[TASK] LuInO3 (Imma): theoretical bandgap = 3.48 eV